DFT results

When interstitial B (B(i)) diffusion in Os-Al compound OsAl in Pm-3m is calculated with RPBE + harmonic transition-state theory on rescaled r²SCAN geometries and vibrations (remark: not checked against measurements), the log₁₀[D(100 °C)/(m² s⁻¹)] is -28.1, the log₁₀[D(400 °C)/(m² s⁻¹)] is -18.0, the log₁₀[D(800 °C)/(m² s⁻¹)] is -13.3, the effective activation energy of diffusivity, −kB d(ln D)/d(1/T), at 400 °C is 1.68 eV and the log₁₀[D₀/(m² s⁻¹)] at 400 °C is -5.4. When B migration by the interstitial mechanism in RuSi in Pm-3m is calculated with PBEsol + harmonic transition-state theory on rescaled r²SCAN geometries and vibrations (remark: not checked against measurements; most of the impurity would be trapped at vacancies, so a measured diffusivity would be lower), the log₁₀[D(100 °C)/(m² s⁻¹)] is -27.7, the log₁₀[D(400 °C)/(m² s⁻¹)] is -18.0, the log₁₀[D(800 °C)/(m² s⁻¹)] is -13.6, the effective activation energy of diffusivity, −kB d(ln D)/d(1/T), at 400 °C is 1.61 eV and the log₁₀[D₀/(m² s⁻¹)] at 400 °C is -6.0. When an extra N atom in amorphous Ta4N5 (mean over cells, no tunneling) is calculated with RPBE + harmonic transition-state theory on rescaled r²SCAN geometries and vibrations (remark: not checked against measurements; the glass itself settled at a site, which makes this unsure; a most stable site has a host atom moved to another place, and a lower one may have been missed; an unconverged hop may be higher; exchange with the host's own atoms wasn't searched, and may be easier; for H in metallic glasses such barriers are mostly above the measured ones; a learned potential made the glass; may be off by several orders of magnitude), the diffusion coefficient at 25 °C as log₁₀(D/(m²/s)) is -64.8, the diffusion coefficient at 100 °C as log₁₀(D/(m²/s)) is -53.1 and the diffusion coefficient at 400 °C as log₁₀(D/(m²/s)) is -32.3. When one additional H atom incorporated in an amorphous Pd80Si20 matrix (ensemble average over cells, tunneling effects ignored) is calculated with RPBE + harmonic transition-state theory on rescaled r²SCAN geometries and vibrations (remark: the same calculation in r2SCAN missed its lab check on diffusion barriers; for H in metallic glasses such barriers are mostly above the measured ones; a learned potential made the glass; may be off by several orders of magnitude), the diffusion coefficient at 25 °C as log₁₀(D/(m²/s)) is -12.7, the diffusion coefficient at 100 °C as log₁₀(D/(m²/s)) is -11.5 and the diffusion coefficient at 400 °C as log₁₀(D/(m²/s)) is -9.4. We ran r²SCAN + harmonic transition-state theory on interstitial H (H(i)) diffusion in copper dialuminide in I4/mcm (∥ [001] (fastest axis), w/o tunneling) (remark: not checked against measurements; in at least one functional the barrier is too small to resolve; rough, as the barrier is comparable to kT) and found that its log₁₀[D(100 °C)/(m² s⁻¹)] is -7.4, its log₁₀[D(400 °C)/(m² s⁻¹)] is -7.4, its log₁₀[D(800 °C)/(m² s⁻¹)] is -7.4, its effective activation energy of diffusivity, −kB d(ln D)/d(1/T), at 400 °C is 0.01 eV and its log₁₀[D₀/(m² s⁻¹)] at 400 °C is -7.3. We ran PBEsol + harmonic transition-state theory on rescaled r²SCAN geometries and vibrations on interstitial Cl (Cl(i)) diffusion in platinum in Fm-3m (remark: not checked against measurements; run without spin, though r2SCAN would give the crystal moments; the small cell strains the interstitial, raising its energy; the small cell strains the saddle, raising its energy; most of the impurity would be trapped at vacancies, so a measured diffusivity would be lower) and found that its log₁₀[D(100 °C)/(m² s⁻¹)] is -19.0, its log₁₀[D(400 °C)/(m² s⁻¹)] is -13.4, its log₁₀[D(800 °C)/(m² s⁻¹)] is -10.7, its effective activation energy of diffusivity, −kB d(ln D)/d(1/T), at 400 °C is 0.95 eV and its log₁₀[D₀/(m² s⁻¹)] at 400 °C is -6.3. We ran RPBE + harmonic transition-state theory on rescaled r²SCAN geometries and vibrations on interstitial H (H(i)) diffusion in nickel monoaluminide in Pm-3m (over-barrier hopping only) (remark: not checked against measurements) and found that its log₁₀[D(100 °C)/(m² s⁻¹)] is -13.1, its log₁₀[D(400 °C)/(m² s⁻¹)] is -10.0, its log₁₀[D(800 °C)/(m² s⁻¹)] is -8.6, its effective activation energy of diffusivity, −kB d(ln D)/d(1/T), at 400 °C is 0.51 eV and its log₁₀[D₀/(m² s⁻¹)] at 400 °C is -6.2. When interstitial H (H(i)) diffusion in titanium aluminum nitride TiAlN2 in I41/amd (along [001], the slowest diffusion direction, tunneling neglected) is calculated with r²SCAN+rVV10 + harmonic transition-state theory on rescaled r²SCAN geometries and vibrations (remark: not checked against measurements; most of the impurity would be trapped at vacancies, so a measured diffusivity would be lower), the log₁₀[D(100 °C)/(m² s⁻¹)] is -11.6, the log₁₀[D(400 °C)/(m² s⁻¹)] is -9.1, the log₁₀[D(800 °C)/(m² s⁻¹)] is -8.1, the effective activation energy of diffusivity, −kB d(ln D)/d(1/T), at 400 °C is 0.40 eV and the log₁₀[D₀/(m² s⁻¹)] at 400 °C is -6.2. We ran r²SCAN + harmonic transition-state theory on interstitial H (H(i)) diffusion in molybdenum mononitride in Pnma (along [100], the slowest diffusion direction, tunneling neglected) (remark: not checked against measurements; most of the impurity would be trapped at vacancies, so a measured diffusivity would be lower) and found that its log₁₀[D(100 °C)/(m² s⁻¹)] is -14.2, its log₁₀[D(400 °C)/(m² s⁻¹)] is -10.6, its log₁₀[D(800 °C)/(m² s⁻¹)] is -9.1, its effective activation energy of diffusivity, −kB d(ln D)/d(1/T), at 400 °C is 0.58 eV and its log₁₀[D₀/(m² s⁻¹)] at 400 °C is -6.3. We ran r²SCAN+rVV10 + harmonic transition-state theory on rescaled r²SCAN geometries and vibrations on interstitial F (F(i)) diffusion in niobium trialuminide in I4/mmm (along [001], the slowest diffusion direction) (remark: not checked against measurements; a lower path may have been missed; the barrier differs much at the rougher settings that chose the path) and found that its log₁₀[D(100 °C)/(m² s⁻¹)] is -22.6, its log₁₀[D(400 °C)/(m² s⁻¹)] is -15.3, its log₁₀[D(800 °C)/(m² s⁻¹)] is -12.0, its effective activation energy of diffusivity, −kB d(ln D)/d(1/T), at 400 °C is 1.20 eV and its log₁₀[D₀/(m² s⁻¹)] at 400 °C is -6.4. When interstitial H (H(i)) diffusion in vanadium nitride in P-6m2 (∥ [001] (fastest axis), w/o tunneling) is calculated with PBEsol + harmonic transition-state theory on rescaled r²SCAN geometries and vibrations (remark: not checked against measurements), the log₁₀[D(100 °C)/(m² s⁻¹)] is -15.0, the log₁₀[D(400 °C)/(m² s⁻¹)] is -10.7, the log₁₀[D(800 °C)/(m² s⁻¹)] is -8.6, the effective activation energy of diffusivity, −kB d(ln D)/d(1/T), at 400 °C is 0.72 eV and the log₁₀[D₀/(m² s⁻¹)] at 400 °C is -5.2. When interstitial O (O(i)) diffusion in nickel in Fm-3m (ferromagnetically ordered) is calculated with r²SCAN + harmonic transition-state theory on rescaled RPBE geometries and vibrations (remark: the same calculation in RPBE missed its lab check on diffusivities; this functional tends to overestimate metals' moments), the log₁₀[D(100 °C)/(m² s⁻¹)] is -14.0, the log₁₀[D(400 °C)/(m² s⁻¹)] is -10.6, the log₁₀[D(800 °C)/(m² s⁻¹)] is -9.0, the effective activation energy of diffusivity, −kB d(ln D)/d(1/T), at 400 °C is 0.57 eV and the log₁₀[D₀/(m² s⁻¹)] at 400 °C is -6.4. When interstitial F (F(i)) diffusion in tantalum in Im-3m is calculated with r²SCAN+rVV10 + harmonic transition-state theory on rescaled r²SCAN geometries and vibrations (remark: not checked against measurements), the log₁₀[D(100 °C)/(m² s⁻¹)] is -14.2, the log₁₀[D(400 °C)/(m² s⁻¹)] is -11.1, the log₁₀[D(800 °C)/(m² s⁻¹)] is -9.7, the effective activation energy of diffusivity, −kB d(ln D)/d(1/T), at 400 °C is 0.51 eV and the log₁₀[D₀/(m² s⁻¹)] at 400 °C is -7.3. We ran r²SCAN + harmonic transition-state theory on interstitial H (H(i)) diffusion in titanium in P63/mmc (along the slowest axis, only weakly anisotropic, without tunneling correction) (remark: this method missed its lab check on activation energies) and found that its log₁₀[D(100 °C)/(m² s⁻¹)] is -14.0, its log₁₀[D(400 °C)/(m² s⁻¹)] is -10.5, its log₁₀[D(800 °C)/(m² s⁻¹)] is -8.9, its effective activation energy of diffusivity, −kB d(ln D)/d(1/T), at 400 °C is 0.58 eV and its log₁₀[D₀/(m² s⁻¹)] at 400 °C is -6.1. We ran PBEsol + harmonic transition-state theory on rescaled r²SCAN geometries and vibrations on F migration by the interstitial mechanism in TiAl in P4/mmm (in the fastest direction, along [001]) (remark: not checked against measurements; run without spin, though r2SCAN would give the crystal moments) and found that its log₁₀[D(100 °C)/(m² s⁻¹)] is -14.7, its log₁₀[D(400 °C)/(m² s⁻¹)] is -10.8, its log₁₀[D(800 °C)/(m² s⁻¹)] is -9.0, its effective activation energy of diffusivity, −kB d(ln D)/d(1/T), at 400 °C is 0.64 eV and its log₁₀[D₀/(m² s⁻¹)] at 400 °C is -6.0. We ran PBEsol + harmonic transition-state theory on rescaled r²SCAN geometries and vibrations on O migration by the interstitial mechanism in Au in Fm-3m (remark: the same calculation in r2SCAN missed its lab check on diffusivities; most of the impurity would be trapped at vacancies, so a measured diffusivity would be lower) and found that its log₁₀[D(100 °C)/(m² s⁻¹)] is -13.9, its log₁₀[D(400 °C)/(m² s⁻¹)] is -10.5, its log₁₀[D(800 °C)/(m² s⁻¹)] is -8.9, its effective activation energy of diffusivity, −kB d(ln D)/d(1/T), at 400 °C is 0.56 eV and its log₁₀[D₀/(m² s⁻¹)] at 400 °C is -6.3. When interstitial H (H(i)) diffusion in zirconium in P63/mmc (quantum tunneling not included, direction of highest diffusivity, approximately isotropic) is calculated with RPBE + harmonic transition-state theory on rescaled r²SCAN geometries and vibrations (remark: the same calculation in r2SCAN missed its lab check on activation energies), the log₁₀[D(100 °C)/(m² s⁻¹)] is -11.7, the log₁₀[D(400 °C)/(m² s⁻¹)] is -9.2, the log₁₀[D(800 °C)/(m² s⁻¹)] is -8.1, the effective activation energy of diffusivity, −kB d(ln D)/d(1/T), at 400 °C is 0.41 eV and the log₁₀[D₀/(m² s⁻¹)] at 400 °C is -6.1. We ran r²SCAN+rVV10 + harmonic transition-state theory on rescaled r²SCAN geometries and vibrations on interstitial He (He(i)) diffusion in ruthenium aluminide in Pm-3m (remark: not checked against measurements; the barrier differs much at the rougher settings that chose the path; most of the impurity would be trapped at vacancies, so a measured diffusivity would be lower) and found that its log₁₀[D(100 °C)/(m² s⁻¹)] is -11.7, its log₁₀[D(400 °C)/(m² s⁻¹)] is -9.3, its log₁₀[D(800 °C)/(m² s⁻¹)] is -8.2, its effective activation energy of diffusivity, −kB d(ln D)/d(1/T), at 400 °C is 0.40 eV and its log₁₀[D₀/(m² s⁻¹)] at 400 °C is -6.3. When O migration by the interstitial mechanism in Ni2Al3 in P-3m1 (in the fastest direction, within the (001) plane) is calculated with r²SCAN+rVV10 + harmonic transition-state theory on rescaled r²SCAN geometries and vibrations (remark: not checked against measurements; a lower path may have been missed; reaching this path from the most stable site may cost more), the log₁₀[D(100 °C)/(m² s⁻¹)] is -19.9, the log₁₀[D(400 °C)/(m² s⁻¹)] is -14.4, the log₁₀[D(800 °C)/(m² s⁻¹)] is -11.8, the effective activation energy of diffusivity, −kB d(ln D)/d(1/T), at 400 °C is 0.92 eV and the log₁₀[D₀/(m² s⁻¹)] at 400 °C is -7.5. When interstitial Cl (Cl(i)) diffusion in titanium trialuminide in I4/mmm (along [001], the slowest diffusion direction) is calculated with r²SCAN + harmonic transition-state theory (remark: not checked against measurements; most of the impurity would be trapped at vacancies, so a measured diffusivity would be lower), the log₁₀[D(100 °C)/(m² s⁻¹)] is -13.3, the log₁₀[D(400 °C)/(m² s⁻¹)] is -10.0, the log₁₀[D(800 °C)/(m² s⁻¹)] is -8.5, the effective activation energy of diffusivity, −kB d(ln D)/d(1/T), at 400 °C is 0.54 eV and the log₁₀[D₀/(m² s⁻¹)] at 400 °C is -5.9. We ran PBEsol + harmonic transition-state theory on rescaled r²SCAN geometries and vibrations on interstitial F (F(i)) diffusion in rhodium metal in Fm-3m (remark: not checked against measurements; most of the impurity would be trapped at vacancies, so a measured diffusivity would be lower) and found that its log₁₀[D(100 °C)/(m² s⁻¹)] is -19.9, its log₁₀[D(400 °C)/(m² s⁻¹)] is -14.1, its log₁₀[D(800 °C)/(m² s⁻¹)] is -11.3, its effective activation energy of diffusivity, −kB d(ln D)/d(1/T), at 400 °C is 0.97 eV and its log₁₀[D₀/(m² s⁻¹)] at 400 °C is -6.8. We ran r²SCAN+rVV10 + harmonic transition-state theory on rescaled r²SCAN geometries and vibrations on interstitial P (P(i)) diffusion in ruthenium in P63/mmc (along the slowest direction, in the (001) plane) (remark: not checked against measurements; the small cell strains the interstitial, raising its energy; the small cell strains the saddle, raising its energy; most of the impurity would be trapped at vacancies, so a measured diffusivity would be lower) and found that its log₁₀[D(100 °C)/(m² s⁻¹)] is -20.2, its log₁₀[D(400 °C)/(m² s⁻¹)] is -13.9, its log₁₀[D(800 °C)/(m² s⁻¹)] is -11.0, its effective activation energy of diffusivity, −kB d(ln D)/d(1/T), at 400 °C is 1.04 eV and its log₁₀[D₀/(m² s⁻¹)] at 400 °C is -6.1. We ran r²SCAN + harmonic transition-state theory on interstitial F (F(i)) diffusion in iridium oxide in P42/mnm (along the slowest direction, in the (001) plane) (remark: not checked against measurements; most of the impurity would be trapped at vacancies, so a measured diffusivity would be lower) and found that its log₁₀[D(100 °C)/(m² s⁻¹)] is -35.8, its log₁₀[D(400 °C)/(m² s⁻¹)] is -22.6, its log₁₀[D(800 °C)/(m² s⁻¹)] is -16.4, its effective activation energy of diffusivity, −kB d(ln D)/d(1/T), at 400 °C is 2.20 eV and its log₁₀[D₀/(m² s⁻¹)] at 400 °C is -6.1. We ran r²SCAN + harmonic transition-state theory on B migration by the interstitial mechanism in TiSi2 in Fddd (with a the shortest axis and c the longest, in the slowest direction, along [001]) (remark: not checked against measurements) and found that its log₁₀[D(100 °C)/(m² s⁻¹)] is -33.1, its log₁₀[D(400 °C)/(m² s⁻¹)] is -21.0, its log₁₀[D(800 °C)/(m² s⁻¹)] is -15.4, its effective activation energy of diffusivity, −kB d(ln D)/d(1/T), at 400 °C is 2.01 eV and its log₁₀[D₀/(m² s⁻¹)] at 400 °C is -5.9.